We ran BEEF-vdW + harmonic transition-state theory on rescaled rev-vdW-DF2 geometries and vibrations on outward diffusion of O at the stepped Rh(211) surface (the most weakly bound atom of an adsorbed layer of 9.9 O atoms/nm² (7 per cell), with the others left on the surface, from its most stable site up to 2.15 Å deep to that on the surface) (remark: not checked against measurements; metastable, as a structure with another adatom moved lies lower; rough, as the saddle is mainly a motion of other atoms; the saddle leads to a state with another adatom moved; almost no barrier, so only a formal rate) and found that its log₁₀ k (T = 200 °C, k in s⁻¹) is 13.0, its log₁₀ k (T = 300 °C, k in s⁻¹) is 13.0 and its log₁₀ k (T = 400 °C, k in s⁻¹) is 13.1.
We ran HISS on the tin-zinc pair (Sn_Si–Zn_Si) in c-Si (net spin 1 μB at charge -1 and 0 μB at charge -2) (remark: such values missed their lab check) and found that its Franck–Condon relaxation energy in charge state -1 after a vertical transition from charge state -2 is 0.16 eV, its Huang–Rhys factor on the q = -1 potential energy surface, starting from the q = -2 structure is 6.9, its ħΩ (charge -1, -1/-2 configuration coordinate) is 23 meV, its Franck–Condon relaxation energy in charge state -2 after a vertical transition from charge state -1 is 0.17 eV, its Huang–Rhys factor on the q = -2 potential energy surface, starting from the q = -1 structure is 6.7 and its ħΩ (charge -2, -1/-2 configuration coordinate) is 25 meV.
We ran r2SCAN on HSE06 geometries on the beryllium-germanium pair (Be_Al–Ge_Al) in wurtzite AlN [P6_3mc] (charge -1, spin 1/2, about Cs symmetry, nucleus: Ge with 4 N at 1.95 to 2.00 Å, part of the defect and with the most spin) (remark: this charge is never the stable one; the isotropic part lacks core polarization) and found that its isotropic component of the germanium-73 hyperfine tensor is -492 MHz and its anisotropic ⁷³Ge hyperfine coupling constant b (A∥ = a + 2b) is -8.54 MHz.
We ran r2SCAN on the recoil ejection of F from the surface of F/Ge(100) at a coverage of 6.3 nm⁻² (substrate initially bare with p(2×2) buckled dimers) (kick along the outward normal to the F atom, which has 1 F-Ge bond to the surface and is outermost, 1.28 nm² cell at 0 K) and found that its initial length of the F–Ge bond to the surface is 1.76 Å and its net atomic charge from Bader analysis of the F atom about to be kicked is -0.65 e.
We ran PBEsol on HSE06 geometries on the selenium-vacancy pair (Se_P–V_In) in zinc-blende InP (charge -1, spin 1/2, about Cs symmetry, nucleus: P with 3 In at 2.55 Å, with the most spin) and found that its N↑ − N↓ in the atom's Voronoi cell is 0.571 electrons.
We ran r2SCAN on HSE06 geometries on the aluminum-yttrium pair (Al_Ge–Y_Ge) in hexagonal GeO2 (charge -1, spin 1/2, about C1 symmetry, nucleus: Y with 4 O at 2.07 to 2.22 Å, part of the defect, 2.22 Å from the atom with the most spin) (remark: the isotropic part lacks core polarization) and found that its ⁸⁹Y Fermi contact coupling a_iso is 7.92 MHz and its ⁸⁹Y dipolar hyperfine coupling constant T (A∥ = A_iso + 2T) is -1.86 MHz.
When the reaction SiCl3* → SiCl2* + Cl* (further dissociation; following Si2Cl6 → SiCl3* + SiCl3*; the grafted Si is bonded to one O of the surface; SiCl3 = trichlorosilyl) on bare monoclinic ZrO2(-111) (1.33 nm² cell) is calculated with RPBE//r2SCAN+rVV10 (remark: not checked against measurements; the saddle covers only part of the step), the forward reaction barrier, E_a,fwd is 1.04 eV and the barrier for the reverse reaction is 0.74 eV.
When a free-standing HfO2 slab (parent phase: monoclinic P21/c, orientation: (001), cation layers: 6) (2×1 cell, bare, doped with 1 Nb for Hf and 1 N for O per 53 Å² cell, dopants in the outermost cation layer) is calculated with one-shot HSE06 on r2SCAN+rVV10 orbitals and geometries (remark: not checked against measurements; the k-mesh can miss a band edge), the ionisation energy at the face closer to the dopants is 7.95 eV, the ionization energy I of the face farther from the dopants is 7.95 eV, the electron affinity of the surface near the dopants is 3.13 eV, the E_vac − E_CBM at the far surface is 3.13 eV and the calculated band gap (counting any surface states) is 4.82 eV.
When gaseous [RhCl(PF3)2]2 is calculated with PBE0-D3(BJ), the molecular dipole moment is 0.85 D.
When a Si atom (bonded to 3 O at 1.63 to 1.67 Å and 1 Si at 2.37 Å; 1.4 Å from the defect's centre; 2.5 Å into the amorphous SiO2 from the interface) at an O vacancy (charge 0; 3.1 Å into the amorphous SiO2 from the interface) in a stack of amorphous Al2O3 on amorphous SiO2 is calculated with HSE06 ΔSCF (remark: atoms' shifts narrowly missed their lab check; one small model of the interface; the frozen core made Si's shifts 12% too large in test molecules), the change in the same atom's Si 2p binding energy on introducing the defect is -0.64 eV.
We ran r2SCAN on HSE06 geometries on the beryllium–vacancy pair (Be_C–V_C) in diamond (C) (charge -3, spin 1/2, about Cs symmetry, nucleus: C with 3 C at 1.49 to 1.52 Å, 2.68 Å from the atom with the most spin) and found that its N↑ − N↓ in the atom's Voronoi cell is 0.002 electrons.
We ran LC-ωPBE-D3(BJ)/SMD//B3LYP-D4 on the aqueous cleavage of the Si-N bond of Si(CH3)2(NH2)-NHSiH3 (a cluster model of SiCN) by two HF (3 further explicit waters, etchant at 1 mol/L, its parts already together, associative path) (remark: this method missed its lab check) and found that its Gibbs energy change ΔG for forming the prereaction complex from the separated reactants at 25 °C is -23.8 kJ mol⁻¹, its G(TS1) − G(separated reactants) for Si–F bond formation with H transfer at 25 °C is 11.3 kJ mol⁻¹, its ΔG of the first intermediate (adduct) vs. separated reactants at 25 °C is -28.2 kJ mol⁻¹, its Gibbs free energy change from the isolated reactants to the second transition state (involving 2 H transfers) at 25 °C is -10.9 kJ mol⁻¹, its Gibbs energy ΔG of the 2nd intermediate (addition complex) relative to the infinitely separated reactants at 25 °C is -38.7 kJ mol⁻¹ and its free energy at 25 °C of the third activated complex (cleavage of the Si-N bond) with the separated reactants taken as zero is -11.2 kJ mol⁻¹.
When the gas-phase dissociative electron attachment e⁻ + TiCl3(dmae) → TiCl2(dmae)⁻ + Cl (dmae: 2-dimethylaminoethoxo) is calculated with B2GP-PLYP-D3(BJ)//ωB97X-D3(BJ) (remark: not checked against measurements), the minimum energy thermochemically required for the reaction at 0 K is 3.00 eV.
We ran PBEsol ΔSCF on r2SCAN+rVV10 geometries on a surface Ti atom (bonded to 5 O, and to S of the adsorbate; 1.6 Å below the adsorbate-free surface's top heavy atom) beside intact adsorbed HexSH on anatase TiO2(001) hydroxylated to 4.7 terminal OH groups/nm² (coverage 0.78 per nm²) (remark: its lab check passed, but had no case like this; the real surface's full reconstruction is left out; its calibration, in a metal, may not carry over; less sure for a transition metal in a compound) and found that its binding energy E_b of the titanium 2p3/2 level with respect to the vacuum level of the surface without adsorbates (calibrated to one measured line) is 462.89 eV.
When the reaction Al(iPr-amd)(CH3)2* → Al(iPr-amd)(CH3)* + CH3* on Al-terminated Ni2Al3(10-11) (iPr-amd: N,N'-diisopropylacetamidinate) is calculated with RPBE//rev-vdW-DF2 (remark: this method puts whole depositions too far uphill), the energy change of the surface reaction, each species adsorbed on its own is -1.04 eV.
We ran rev-vdW-DF2 on Ru in place of one Ni atom 4.3 Å below the Al-terminated NiAl(100) surface (remark: this method missed its lab check on pure metals; the clean slab may be magnetic) and found that its substitution energy of Ru for Ni relative to solid Ru and ferromagnetic bulk Ni is 0.03 eV.